Task: estimate the DFT-r2SCAN result for a H interstitial defect (H<sub>i</sub>) in V<sub>2</sub>N in P-31m, #162 (ground-state configuration, H adjacent to 6 V and 2 N).
Answer: Bader charge of H -0.64 e and Bader volume of H 4.6 Å³

Q: What does DFT-r2SCAN give for H<sub>i</sub> diffusion in VN in P-6m2, #187 (at the energy maximum along the 3D migration pathway, H 1-fold coordinated by N, host N pushed off regular sites)?
A: The Bader charge of H is 0.17 e and the Bader volume of H is 1.5 Å³.

Q: What does DFT-r2SCAN give for an O vacancy holding one H in amorphous InGaZnO4 of low density (5.53 g/cm³) (charge 0, with H bonded to Ga at 1.66 Å, In at 2.17 Å, In at 2.34 Å, and 2.54 Å from the nearest O) (remark: a learned potential made the glass)?
A: The Bader charge of H is -0.49 e.

Q: What does DFT-r2SCAN give for an excess hydrogen atom in a-Ti<sub>60</sub>Ni<sub>40</sub> (in one cell, at the highest saddle of the easiest endless path, with nearby atoms Ni 1.63, Ni 1.65, Ti 1.93, Ti 2.22, Ti 2.32 Å away) (remark: a learned potential made the glass)?
A: The Bader charge of H is -0.51 e, the rough partial volume of H is 3.4 Å³, the change in the cell's magnetic moment on adding H is 0.34 μB and the largest displacement of a host atom (one of Ti) is 0.16 Å.

Q: What does DFT-r2SCAN give for H at an interstitial site in amorphous Ga-Zn oxide (Ga:Zn = 1:1 at. ratio) (q = 0, H–Zn = 1.76 Å, nearest O at 2.22 Å from H) (remark: a learned potential made the glass)?
A: The Bader charge of H is -0.08 e.

Task: estimate the DFT-r2SCAN result for an excess hydrogen atom in a-Ti<sub>35</sub>Al<sub>15</sub>N<sub>50</sub> (most stable position in a single cell, titanium neighbors at 1.86, 1.89, 1.89 and 1.94 Å) (remark: a learned potential made the glass).
Answer: Bader charge of H -0.83 e, rough partial volume of H 1.6 Å³, change in the cell's magnetic moment on adding H -0.30 μB and largest displacement of a host atom (one of N) 0.09 Å

Q: What does DFT-r2SCAN give for interstitial H in a non-crystalline In-Ga-Zn mixed oxide (In:Ga:Zn = 5:1:3 by moles of metal) (q = 0, H–Zn = 1.74 Å, nearest O at 2.42 Å from H) (remark: a learned potential made the glass)?
A: The Bader charge of H is -0.10 e.

Q: What does DFT-r2SCAN give for an O vacancy capturing one H in amorphous In-Ga-O (In:Ga = 1:2) (charge 0, H coordinated by 2 In (1.87 Å, 1.96 Å), nearest-neighbour O of H at 2.39 Å) (remark: a learned potential made the glass)?
A: The Bader charge of H is -0.44 e.

Q: What does DFT-r2SCAN give for interstitial H in a non-crystalline In-Ga-Zn mixed oxide (In:Ga:Zn = 1:3:6 by moles of metal) (charge 0, H coordinated by 2 Zn (1.74 Å, 1.75 Å), nearest-neighbour O of H at 2.42 Å) (remark: a learned potential made the glass)?
A: The Bader charge of H is -0.23 e.

Task: estimate the DFT-r2SCAN result for an O vacancy capturing one H in amorphous Ga-Zn-O (Ga:Zn = 2:1) (q = 0, H–Ga = 1.60 Å, nearest O at 2.69 Å from H) (remark: a learned potential made the glass).
Answer: Bader charge of H -0.42 e

Q: What does DFT-r2SCAN give for an extra H atom in amorphous Ni50Zr50 (in one cell, at the highest saddle of the easiest endless path, with nearby atoms Ni 1.57, Zr 2.03, Zr 2.10 Å away) (remark: a learned potential made the glass)?
A: The Bader charge of H is -0.56 e, the rough partial volume of H is 2.5 Å³ and the largest displacement of a host atom (one of Ni) is 0.20 Å.

Task: estimate the DFT-r2SCAN result for interstitial H at the I2 stacking fault on (0001) in InN in P6<sub>3</sub>mc, #186 (charge state +1).
Answer: Bader charge of H (on the lowest site in the fault) 0.23 e, distance from H to its nearest atom (on the lowest site in the fault) 1.017 Å, Bader charge of H (far from the fault) 0.23 e and distance from H to its nearest atom (far from the fault) 1.017 Å